C dangling bond on a top-layer C_Si antisite back-bonded to three C atoms near the polar-face SiO2/4H-SiC interface (model 4), 0.9 Å into the 4H-SiC from interface 1, the Si face, (0001), of 4H-SiC against SiO2, total charge 0, reaction: among the atoms of C• + NH3, a step that breaks Si-N and forms C-N
functional: HISS
remark: one path at one site in one model; a more direct path may be much lower; not checked against measurements
energy of the transition state relative to the neutral dangling bond alone and NH3 in the gas: 1.44 eV

Si dangling bond (three O back bonds) near the SiO2/Si(001) interface (model 3), 3.6 Å into the amorphous SiO2 from interface 2, total charge 0, reaction: Si• + NH3 → Si-NH2 + H
functional: RPBE
remark: one path at one site in one model; the bonds that change differ from those named; not checked against measurements
energy of the transition state relative to the neutral dangling bond alone and NH3 in the gas: 0.60 eV

dangling bond on a Si atom back-bonded to three Si, near the interface between SiO2 and Si-strained Si0.75Ge0.25(001), 0.8 Å into the Si0.75Ge0.25 from interface 2, total charge 0, reaction: Si• + NH3 → Si-NH2 + H
functional: DFT (r2SCAN)
remark: one path at one site in one model; the bonds that change differ from those named; the released atom ends up bonded, not free; not checked against measurements
energy of the transition state relative to the neutral dangling bond alone and NH3 in the gas: 1.16 eV

a Si dangling bond (backed by two N and one O) near the interface of Si4O5N2 on Si(001), 1.9 Å into the amorphous Si4O5N2 from interface 1, total charge 0, reaction: Si• + NH3 → Si-NH2 + H
functional: r2SCAN+rVV10
remark: one path at one site in one model; the bonds that change differ from those named; the released atom ends up bonded, not free; not checked against measurements
energy of the transition state relative to the neutral dangling bond alone and NH3 in the gas: -0.10 eV
energy of the final state relative to the neutral dangling bond alone and NH3 in the gas: -1.25 eV

Si_2O≡Si dangling bond near the interface in Si(001)/SiO2/HfO2, 0.6 Å into the Si from interface 1, the upper (001) face of Si against SiO2, total charge 0, reaction: Si• + NH3 → Si-NH2 + H
functional: RPBE
remark: one path at one site in one model; the bonds that change differ from those named; the released atom ends up bonded, not free; may include a change elsewhere in the stack; not checked against measurements
energy of the transition state relative to the neutral dangling bond alone and NH3 in the gas: 1.14 eV